## bare Ta(110) surface, ordered monolayer of the phosphonic acid C4H11O3P (R-PO(OH)2 → RPO3H* + ½ H2, R = butyl), 3.72 molecules per nm², 2 per cell
rev-vdW-DF2 results
remark: this kind of calculation missed its lab check; such changes were mostly too negative
change in work function on coating: -2.75 eV